{"formula": "Zn2GeSiP4", "sg": "I-4", "case": "Sn dopant on a Si site (SnSi), 1 in 4", "xc": "r2SCAN meta-GGA", "substitution energy E_sub [eV]": 0.78}
{"formula": "PdNi3", "sg": "C2/m", "xc": "PET-OMat-S (machine-learned potential)", "enthalpy of formation [eV/atom]": 0.04}
{"formula": "Ta8Pt(100) surface", "sg": "I4/mmm", "case": "14.4 Å film", "xc": "r2SCAN meta-GGA", "specific surface energy [J/m2]": 3.35}
{"formula": "Hf2CrB6", "sg": "P-31m", "case": "Zr dopant on a Hf site (ZrHf), 1 in 6", "xc": "DFT (PBEsol)", "substitution energy E_sub [eV]": 0.06}
{"formula": "Tl2WCl4Br2", "sg": "C2/m", "xc": "r2SCAN meta-GGA", "computed band gap [eV]": 0.00}
{"formula": "TiNb", "sg": "P4/mmm", "case": "(110) surface, 7.2 Å film", "xc": "r2SCAN meta-GGA", "near-Fermi-level density of states (DOS, window half-width ≈ 0.2 eV) [states/eV per atom]": 1.630}
{"formula": "full-Heusler MnCo2Ge", "case": "In dopant on a Ge site (InGe), 1 in 8", "xc": "r2SCAN meta-GGA", "cell length a [angstrom]": 5.717, "average nearest-neighbor distance at the 8-coordinate dopant site [angstrom]": 2.560, "lattice volume change on a per-atom basis [%]": 1.690}
{"formula": "FeAlSi", "sg": "I4mm", "case": "neutral Si vacancy (VSi), 27-atom cell", "xc": "HSE06 hybrid DFT", "near-Fermi-level density of states (DOS, window half-width ≈ 0.4 eV) [states/eV per atom]": 0.103, "spin polarization near E_F [%]": 63.23, "net spin magnetisation per cell [Bohr magnetons]": 5, "max. atomic spin moment m_s [Bohr magnetons]": 1.454}
{"formula": "CoPt2Cu(110) surface", "sg": "P4/mmm", "case": "7.6 Å film", "xc": "PBEsol+DMFT", "largest paramagnetic-state d-shell local moment at long times [Bohr magnetons]": 1.865, "largest instantaneous d-shell moment m_inst [Bohr magnetons]": 2.005}
{"formula": "CdZn5SeTe5", "sg": "P3m1", "case": "neutral antisite Se on the Te sublattice (SeTe) (site 3 of 5), 36-atom cell, from the pure elements", "xc": "r2SCAN+D3(BJ)-ATM", "energy of formation [eV]": -0.44}
{"formula": "NbW2AlN4(11-20) surface", "sg": "P3m1", "case": "4.5 Å film", "xc": "HSE06 hybrid DFT", "remark": "doubtful: it includes the strain energy of another functional's geometry", "specific surface energy [J/m2]": 1.44}
{"formula": "In2Ga3PSb4(11-20) surface", "sg": "R3m", "case": "8.7 Å film", "xc": "r2SCAN+rVV10+SOC", "remark": "doubtful: it includes the strain energy of another functional's geometry", "specific surface energy [J/m2]": 0.51}